First-principles data

hexagonal CsLaTe2 (P6_3/mmc), Te_i^0 defect, 32-atom supercell, referenced to the pure elements; PBEsol; formation energy 1.03 eV